Simulation summary

Crystal; Symmetry; Case; Functional; Remark; Result
Al2O3-covered GaN(0001); -; "N atom (bonded to 3 N at 1.52 to 1.54 Å; 0.2 Å from the defect's centre; 6.0 Å into the GaN from the interface at the Ga face (0001) of GaN) at a Ga vacancy (charge +3; 6.1 Å into the GaN from the interface at the Ga face (0001) of GaN) in a stack"; HSE06 ΔSCF; "atoms' shifts narrowly missed their lab check; one small model of the interface; the glass has partly ordered; atoms move off their sites"; XPS binding-energy shift of N 1s from the same atom's defect-free value 5.06 eV
monoclinic HfO2(-111) hydroxylated to 2.3 bridged and 2.3 terminal OH groups/nm²; -; "N atom (in C3H9HfNO; bonded to 2 C and Hf) of the adsorbed product of the step (O)2Hf(NEtMe)2* + H2O → (O)2Hf(NEtMe)(OH)* + HNEtMe (earlier: Hf(NEtMe)4 binds at O-H and loses NEtMe as HNEtMe, then the grafted group loses NEtMe as HNEtMe to another O-H), coverage = 0.76/nm2"; r2SCAN ΔSCF on r2SCAN+rVV10 geometries; "not checked against measurements; the product may have lower forms"; N 1s core-level shift relative to N bonded to 2 C and one Hf in gas-phase Hf(NEtMe)4 -0.06 eV
wurtzite GaN; #186; Be interstitial complexed with a Cd dopant on a Ga site, charge +1, atom: N with 1 Be at 1.60 Å, 3 Ga at 1.98 Å and 1 Cd at 2.30 Å, 1.6 Å from the defect; PBEsol ΔSCF on r2SCAN geometries; such values missed their lab check; binding-energy shift of the N 1s photoemission peak from its position in the defect-free material 0.57 eV
h-BN; P63/mmc; N on B's site next to O on N's site, at the measured lattice, charge -1, atom: N with 2 N at 1.46 to 1.47 Å, part of the defect; HSE06 ΔSCF on r2SCAN geometries; such values missed their lab check; binding-energy shift of the N 1s photoemission peak from its position in the defect-free material -2.09 eV
α-cristobalite SiO2(101) slab with single (Q3) silanols at a coverage of 4.9 nm⁻²; -; "N atom (in CH5InN; bonded to 2 H and In; accepting an H bond from O) of the adsorbed product of the step O-InMe2* + NH3 → O-InMe(NH2)* + CH4 (earlier: InMe3 binds at O-H and loses Me as CH4), coverage = 0.61/nm2"; r2SCAN ΔSCF on r2SCAN+rVV10 geometries; "not checked against measurements; the product may have lower forms"; "ΔBE(N 1s) vs. gas-phase NH3 (reference N bonded to 3 H) -1.18 eV; ΔBE_initial(N 1s) vs. N bonded to 3 H in NH3(g) 1.11 eV; N 1s BE shift due to final-state effects, referenced to N with 3 bonded H neighbors in NH3 vapor -2.29 eV"
hydroxylated anatase TiO2 (001) facet with 4.7 singly coordinated OH groups per nm²; -; N atom (bonded to 2 C and Si, and to Ti of the surface) of intact adsorbed SiMe2(NMe2)2, coverage = 0.78/nm2; HSE06 ΔSCF on r2SCAN+rVV10 geometries; "not checked against measurements; the real surface's full reconstruction is left out; at best metastable, as a reacted form is lower"; N 1s binding energy shift relative to N bonded to 2 C and one Si in gas-phase SiMe2(NMe2)2 0.46 eV
SiO2/Si3N4 interface; -; "N atom (bonded to 1 N at 1.51 Å and 2 Si at 1.72 to 1.82 Å; 2.6 Å from the defect's centre; 3.5 Å into the amorphous Si3N4 from the interface) at interstitial O (charge 0; 2.4 Å into the amorphous Si3N4 from the interface) in a stack"; PBEsol ΔSCF on HSE06 geometries; "atoms' shifts narrowly missed their lab check; one small model of the interface; atoms move off their sites"; "N 1s binding energy shift relative to the average inside the defect-free amorphous Si3N4 1.24 eV; initial-state part of ΔE_B(N 1s) w.r.t. the mean E_B of interior sites in amorphous Si3N4 with the defect absent 1.27 eV; N 1s binding energy shift arising from final-state effects, relative to the average line inside the amorphous Si3N4 in the absence of the defect -0.03 eV"
Ru(0001), with a quarter layer of O in hcp hollows (2×2); -; "N atom (bonded to 2 C and Hf; N-C 1.45 to 1.46 Å, N-Hf 2.06 Å) of intact adsorbed Hf(NEt2)4, coverage 0.57 per nm²"; RPBE ΔSCF on r2SCAN+rVV10 geometries; "not checked against measurements; a charge-transfer final state, so the main line may lie higher"; core-level N 1s binding-energy shift (relative to N bonded to 2 C and Hf in gaseous Hf(NEt2)4, after adding the adsorbate-free surface's work function) -0.31 eV
hydroxylated α-Al2O3(0001), with 15.3 bridging OH per nm²; -; "N atom (in a molecule with no bond to the surface; bonded to 2 C and Mo; one of 2 alike) of intact adsorbed Mo(NtBu)2(NMe2)2, coverage 0.73 per nm²"; PBEsol ΔSCF on r2SCAN+rVV10 geometries; not checked against measurements; N 1s CLS relative to N bonded to 2 C and one Mo in free bis(tert-butylimido)bis(dimethylamido)molybdenum -0.70 eV
bare TiN(100); -; "N atom (in C12H29N3Ta; bonded to C and Ta, and to Ti of the surface) of the adsorbed product of the step Ta(NtBu)(NEt2)3 → Ta(NtBu)(NEt2)2* + NEt2*, coverage 0.86 per nm²"; PBEsol ΔSCF on r2SCAN+rVV10 geometries; "not checked against measurements; the product may have lower forms; the hole is probably overscreened in this small cell"; core-level N 1s binding-energy shift (relative to N bonded to C and Ta in gaseous Ta(NtBu)(NEt2)3, after adding the adsorbate-free surface's work function) -1.26 eV
β-Si3N4(0001) with 6.0 NH2 and 6.0 NH per nm²; -; "N atom (in a molecule with no bond to the surface; bonded to 2 C and Ta; N-C 1.45 Å, N-Ta 2.04 Å; one of 4 alike) of intact adsorbed Ta(NMe2)5, coverage 0.67 per nm²"; r2SCAN ΔSCF on r2SCAN+rVV10 geometries; not checked against measurements; "core-level N 1s binding-energy shift relative to N bonded to 2 C and Ta in gaseous Ta(NMe2)5, a mean over 4 such atoms -0.81 eV; initial-state part of the N 1s shift relative to N bonded to 2 C and Ta in gaseous Ta(NMe2)5, a mean over 4 such atoms -0.08 eV; final-state contribution to the N 1s core-level shift vs. N bonded to 2 C and Ta in gas-phase Ta(NMe2)5, averaged over 4 such atoms -0.73 eV"
(001)Si/Si2N2O structure; -; "N atom (bonded to 3 Si at 1.69 to 1.79 Å; 4.5 Å from the defect's centre; 0.7 Å into the amorphous Si2N2O from the interface) at an N vacancy (charge -1; 3.2 Å into the amorphous Si2N2O from the interface) in a stack"; HSE06 ΔSCF; "atoms' shifts narrowly missed their lab check; one small model of the interface"; XPS binding-energy shift of N 1s from the same atom's defect-free value -0.33 eV
Si3N4/Al0.25Ga0.75N (polar faces); -; "N atom (bonded to 1 Al at 1.82 Å and 2 Ga at 1.85 to 1.87 Å; 3.6 Å from the defect's centre; 0.9 Å into the Al0.25Ga0.75N from the interface at the N face (000-1) of Al0.25Ga0.75N) at an N vacancy (charge +1; 2.3 Å into the amorphous Si3N4 from the interface at the N face (000-1) of Al0.25Ga0.75N) in a stack"; PBEsol ΔSCF on HSE06 geometries; "atoms' shifts narrowly missed their lab check; one small model of the interface; includes a wider rearrangement of the stack; a bond of the stack has broken; a lower structure may be missing"; "ΔE_B(N 1s) with respect to the mean E_B inside the Al0.25Ga0.75N without the defect -1.24 eV; initial-state term of the N 1s XPS chemical shift, measured from the mean peak position within the Al0.25Ga0.75N layer of the defect-free model -1.26 eV; final-state contribution to the N 1s binding-energy shift relative to the mean line inside defect-free Al0.25Ga0.75N 0.02 eV"
hydroxylated β-Ga2O3(010), with 5.8 terminal OH and 5.8 bridging OH per nm²; -; "N atom (in C11H25HfN3; bonded to H, 2 C and Hf) of reacted HfCp(NMe2)3 (turned into C11H25HfN3 (with H2 from the slab, on O)), coverage 0.73 per nm²"; HSE06 ΔSCF on r2SCAN+rVV10 geometries; "not checked against measurements; other products may be lower"; N 1s CLS referenced to N bonded to 2 C and Hf in free CpHf(NMe2)3, average of 3 like atoms 2.86 eV
pristine (001) facet of C54-type TiSi2; -; "N atom (in C6H18N3Ti; bonded to 2 C and Ti) of reacted TiCp(NMe2)3 (split into C6H18N3Ti (on Si and Ti) and C5H5 (on Ti)), coverage = 0.64/nm2"; RPBE ΔSCF on r2SCAN+rVV10 geometries; "not checked against measurements; the thin slab distorts; the surface is metastable, as it has a lower form; other products may be lower; a charge-transfer final state, so the main line may lie higher"; core-level N 1s binding-energy shift (relative to N bonded to 2 C and Ti in gaseous TiCp(NMe2)3, after adding the adsorbate-free surface's work function) -1.21 eV
Si(100)-(2×1), with one F on each dimer atom; -; "N atom (in C8H24N4Ta; bonded to 2 C and Ta; N-C 1.44 to 1.45 Å, N-Ta 2.04 Å; one of 2 alike) of reacted Ta(NMe2)5 (split into C8H24FN4Ta (with F from the slab, with no bond to the surface) and C2H6N (on Si)), coverage 0.85 per nm²"; r2SCAN ΔSCF on r2SCAN+rVV10 geometries; "not checked against measurements; other products may be lower"; "core-level N 1s binding-energy shift relative to N bonded to 2 C and Ta in gaseous Ta(NMe2)5, a mean over 5 such atoms 0.24 eV; initial-state part of the N 1s shift relative to N bonded to 2 C and Ta in gaseous Ta(NMe2)5, a mean over 5 such atoms 1.22 eV; final-state contribution to the N 1s core-level shift vs. N bonded to 2 C and Ta in gas-phase Ta(NMe2)5, averaged over 5 such atoms -0.98 eV"
hexagonal La2O3 with a bare (0001) surface; -; N atom (bonded to 2 O and La of the surface) of reacted NF3 (split into NO (with O from the slab, on La and O) and 3 × F (on La)), coverage = 0.83/nm2; r2SCAN ΔSCF on r2SCAN+rVV10 geometries; "not checked against measurements; other products may be lower; a little less sure, as it converged slowly"; "ΔBE(N 1s) vs. gas-phase NF3 (reference N bonded to 3 F) -7.03 eV; N 1s BE shift due to final-state effects, referenced to N with 3 bonded F neighbors in NF3 vapor -3.59 eV"